First-principles data

Q: What does HISS give for Zr3ScAg4Ga4 (C2/m)?
A: The V/N is 18 Å³ per atom.

Q: What does DFT (PBEsol) give for SrAl₂TiO₆ (R3̄, no. 148) (remark: doubtful)?
A: The lattice thermal conductivity κL along c at 300 K is 4.635 W/m-K.

Task: estimate the PET-OMAD-S (machine-learned potential) result for Cu₄As (I4/m, no. 87) (+2.4% uniaxial strain along [110]).
Answer: V/N 12 Å³ per atom

Q: What does r2SCAN meta-GGA give for Sc₄C₃ (I4̄3d, no. 220)?
A: The lowest Γ-point phonon frequency excluding acoustic modes (imaginary reported as negative) is 154.6 1/cm.